wurtzite aluminum nitride (space group P6_3mc, #186), complex of silicon substituting for aluminum and hafnium substituting for aluminum, charge -1, spin 1/2, about Cs symmetry, nucleus: N with 3 Al at 1.86 to 1.89 Å and 1 Hf at 2.11 Å, 2.11 Å from the atom with the most spin, mean of 2 alike by PBEsol on HSE06 geometries => a_iso(¹⁴N) 1.32 MHz, ¹⁴N anisotropic hyperfine constant b (A∥ = a + 2b) 1.38 MHz, e²Qq/h (¹⁴N) -0.85 MHz, atomic spin population (Voronoi partitioning) 0.042 electrons
hexagonal gallium(III) nitride, complex of a lithium interstitial and lithium substituting for gallium, charge +1, spin 1, about Cs symmetry, nucleus: N with 3 Ga at 1.94 to 1.98 Å and 1 Li at 1.96 Å, with the most spin, mean of 2 alike by HSE06 => a_iso(¹⁴N) 12.6 MHz, ¹⁴N anisotropic hyperfine constant b (A∥ = a + 2b) 18.0 MHz, e²Qq/h (¹⁴N) 4.34 MHz, quadrupole asymmetry parameter 0.05, atomic spin population (Voronoi partitioning) 0.764 electrons, l = 0 projected spin population in the atom's PAW sphere 0.019 electrons